Crystal  Symmetry  Method  Result
tetragonal ScHfSb  I4/mmm, #139  r²SCAN  shear modulus 45 GPa; Young's modulus 117 GPa
In2SiTe  I-42d  HSE06+D3  computed least direct gap 1.27 eV; density 5.24 g/cm³; energy above competing phases 121 meV/atom